SbSe [Cmce]
functional: r2SCAN+D4
bulk modulus: 28 GPa